First-principles data

crystal  space group  system  functional  ΔH$_{sol}$(O on N site) [eV]  heat of solution of oxygen on the nitrogen sublattice at the solubility limit [eV]  misfit volume of substitutional oxygen on the nitrogen sublattice [Å3]
WC-type niobium nitride  -  single oxygen impurity atom  r²SCAN  -3.50  0.48  0.5
HfTaN$_2$ (hafnium tantalum nitride)  Pbcm  single oxygen impurity atom  r²SCAN  -3.57  1.38  0.4